Calculated properties

Task: estimate the HSEsol result for hexagonal TaNb$_{4}$C$_{2}$N$_{3}$ [P$\bar{6}$m2].
Answer: volume 10.8 A^3/atom

Q: What does PBEsol give for tetragonal Sn$_{4}$PbSeTe$_{4}$ [I4mm]?
A: The heat of formation is -0.32 eV atom⁻¹.

Task: estimate the HSE06 result for cubic NbAlPb$_{2}$O$_{6}$ [Fm$\bar{3}$m] (remark: without LO-TO splitting).
Answer: top zone-centre optical mode 830 1/cm

Q: What does LDA give for tetragonal BiCaO$_{2}$I [I4mm]?
A: The computed band gap is 1.78 eV.